Crystal & Case & Theory & Remark & Result \\
\hline
α-cristobalite SiO$_{2}$(101) slab bearing 4.9 single silanols (≡Si-OH) per square nanometer of surface & band of the symmetric C-H stretch of CH3 bonded to C (2 modes per cell) at the reacting site after the step O-SiMe3* + AlMe2(OiPr) → O-AlMe(OiPr)* + SiMe4 (earlier: SiMe3(NMe2) binds at O-H and loses NMe2 as HNMe2), 1.6 nm² cell & r2SCAN+rVV10 & the product may have lower forms & mean length of the stretching bonds 1.093 Å; Cartesian force constant between the bond's two atoms (along the bond) 29.8 eV/Å² \\
one Ir interstitial in carbon-doped oxide (SiCOH) with a methyl-to-Si ratio of 1/3 & charge +1, Fermi level at mid-gap, mean over cells' lowest sites & r2SCAN+rVV10 on r2SCAN geometries & not checked against measurements; the glass is a bond-switching model & solution energy (against bulk Ir) 4.56 eV; solution energy (against a free Ir atom) -3.01 eV \\
bare RuO2(110) & ordered monolayer of the carboxylic acid C13H26O2 (R-COOH → RCOO* + H*, R = dodecyl, H* on a surface anion), 3.4 molecules per nm², 2 per cell & BEEF-vdW on rev-vdW-DF2 geometries & not checked against measurements; r2SCAN+rVV10's magnetism here may be an artefact; without spin, though the layer may be magnetic & reaction energy per molecule (from the uncoated surface and the gas, negative if favourable) -2.71 eV \\
layered hexagonal GaN alloyed with Mg and Ti (16.7% and 16.7% of the cation sublattice, respectively), flat layers imposed & clamped to the wurtzite phase's (0001) plane at 0% biaxial strain, one quasi-random Ga32Mg8Ti8N48 cell & r2SCAN+rVV10 & - & mean Bader charge of Ga 1.69 e; mean Bader charge of Mg 1.70 e; mean Bader charge of Ti 2.04 e; mean Bader charge of N -1.75 e \\
wurtzite AlN & Ir atom occupying an Al lattice site (Ir$_\text{Al}$), charge +1, spin 1/2, about C1 symmetry, nucleus: Al with 4 N at 1.88 to 1.89 Å, 3.23 Å from the atom with the most spin & HSE06 & - & quadrupole coupling eQVzz/h of ²⁷Al 2.80 MHz; field-gradient asymmetry η 0.66; net spin on the atom (in its Voronoi cell) 0.013 electrons; net s spin on the atom (in its PAW sphere) 0.002 electrons; net p spin on the atom (in its PAW sphere) 0.004 electrons; net d spin on the atom (in its PAW sphere) 0.003 electrons \\
symmetric Σ7 (321)[$\bar{1}$11] tilt grain boundary in RuAl (CsCl structure) decorated with Ti on Al sites & 3.0 solute atoms per nm² & r2SCAN + Landauer transport & this method missed its lab check on pure metals' clean boundaries; the solute hardly binds there; the solute's site lies off the boundary plane; may not be converged & specific resistance added to the clean boundary's 0.38 fΩ m²; specific resistance 1.50 fΩ m²; mean electron reflection probability 67.3 %; Landauer conductance per area 0.4477 ×10¹⁵ S/m² \\
TiN(001)/a-HfO$_{2}$/TiN(001) MIM structure & Ti atom (bonded to 5 N at 2.00 to 2.16 Å and 1 F at 2.17 Å; bonded to the added F; in the electrode's outer plane) at F on O's site (2.0 Å into the amorphous HfO2 from the electrode's outer plane) in a stack & PBEsol ΔSCF on r2SCAN geometries & atoms' shifts narrowly missed their lab check; one small model of the interface; the stack has a lower, rebuilt form & core-level Ti 2p binding-energy shift (relative to the same atom without the defect) -0.16 eV; initial-state part of the Ti 2p shift (relative to the same atom without the defect) -0.16 eV; final-state (screening) part of the Ti 2p shift (relative to the same atom without the defect) 0.00 eV \\
zinc-blende SiGe & Pd atom occupying a Si lattice site (Pd$_\text{Si}$), an ordered alloy, charge +1, spin 1/2, about C3v symmetry, nucleus: Ge with 3 Si at 2.39 to 2.42 Å and 1 Pd at 2.45 Å, 4.06 Å from the atom with the most spin, mean of 3 alike & DD-PBE0 on HSE06 geometries & sensitive to the k-mesh & net spin on the atom (in its Voronoi cell) 0.035 electrons \\
amorphous oxide of In and Ga in the atomic ratio 1:1 & O atom (bonded to 2 In and 1 Ga; 3.33 Å from the defect) at an O vacancy (charge 0; the missing O was bonded to 1 In and 2 Ga; nearest metals Ga at 1.4 Å, In at 1.9 Å, Ga at 2.2 Å, In at 3.6 Å and Ga at 3.7 Å) & HSE06 on r2SCAN geometries & such values missed their lab check; a learned potential made the glass & quadrupole coupling C_Q of ¹⁷O 3.88 MHz \\
non-crystalline GeS$_{2}$ & reaction S-S + H2O → S-OH + H-S of one molecule with one S-S bond, at one 2.02 Å bond picked as typical, with the attacked S bonded to 1 S and 1 Ge, and the leaving S to 1 S and 1 Ge at an angle of 105° to the bond, at the transition state & r2SCAN+rVV10 & a learned potential made the glass; the highest of 2 saddles & imaginary wavenumber with the rest of the glass held still 471 cm-1; distance from the attacked S to the leaving S 2.06 Å; distance from the attacked S to the molecule's O 2.00 Å; distance from the molecule's O to the transferred H 1.74 Å; distance from the leaving S to the transferred H 1.40 Å \\
diamond(001)-2×1-H & neutral Sn atom on C's site, 1.01 nm² cell & HSE06-D3(BJ)//r2SCAN+rVV10 & r2SCAN+rVV10 missed its lab check; includes a rearrangement of the surface & segregation energy from the ninth atomic layer to the top atomic layer (negative if favourable) -9.34 eV; segregation energy from the ninth atomic layer to the second atomic layer (negative if favourable) -6.28 eV; segregation energy from the ninth atomic layer to the third atomic layer (between the dimer rows) (negative if favourable) -3.83 eV; segregation energy from the ninth atomic layer to the third atomic layer (under a dimer row) (negative if favourable) -0.37 eV; segregation energy from the ninth atomic layer to the fourth atomic layer (between the dimer rows) (negative if favourable) -2.29 eV; segregation energy from the ninth atomic layer to the fourth atomic layer (under a dimer row) (negative if favourable) 1.42 eV \\
surface reaction HfH(NH$_{2}$)Cl$_{2}$_ads → HfH(NH$_{2}$)Cl_ads + Cl_ads on HfN(100), Hf/N termination & - & harmonic transition-state theory on RPBE//rev-vdW-DF2 & - & log10 of the forward rate constant in s⁻¹ (200 °C) 3.7; log10 of the forward rate constant in s⁻¹ (300 °C) 5.3; log10 of the forward rate constant in s⁻¹ (400 °C) 6.4; log10 of the backward rate constant in s⁻¹ (300 °C, per site at unit coverages) 9.1 \\
first intermediate in the aqueous cleavage of the Si-O bond of Si(OH)3-OH by H3PO4 & no further explicit waters, etchant at 1 mol/L, associative path; at this point: adduct & ωB97M-V/SMD//B3LYP-D4 & - & Si-O Wiberg bond order (bond to the leaving group) 0.70; intrinsic atomic orbital charge on the central Si 1.91 e; intrinsic atomic orbital charge on the leaving O -0.89 e \\
monoclinic HfO$_{2}$ & Os atom occupying a Hf lattice site (Os$_\text{Hf}$), charge -3, spin 1/2, about C1 symmetry, nucleus: O with 1 Os at 2.01 Å and 3 Hf at 2.07 to 2.22 Å, 2.01 Å from the atom with the most spin & r2SCAN on HSE06 geometries & this charge is never the stable one & net spin on the atom (in its Voronoi cell) 0.061 electrons \\
the reaction SiH3CH3* → CH3* + SiH3* on Co/Si-terminated CoSi(100) precovered with 1.9 (Cp) per nm² & 1.56 nm² cell & r2SCAN+rVV10//rev-vdW-DF2 & the same calculation in rev-vdW-DF2 missed its lab check on clean surfaces' barriers; it may split as it lands; the slab's lower magnetic state isn't used & activation barrier from the adsorbed reactant 1.13 eV \\
polar o-phase (Pca21) HfO$_{2}$ (111) film with 6 layers of metal ions and vacuum on both sides & polar axis c, with 1 × (OH⁻ added on the positive face and H⁺ added on the negative face), doped with 1 Al for Hf and 1 interstitial H per 45 Å² cell, dopants in the outermost cation layer at the polarization's positive face & one-shot HSE06 on r2SCAN+rVV10 orbitals and geometries & not checked against measurements; sensitive to the arrangement of H; the k-mesh can miss a band edge & ionisation energy (polarization's positive face) 7.66 eV; ionisation energy (polarization's negative face) 6.95 eV; electron affinity (polarization's positive face) 1.77 eV; electron affinity (polarization's negative face) 1.07 eV; calculated band gap (counting any surface states) 5.88 eV \\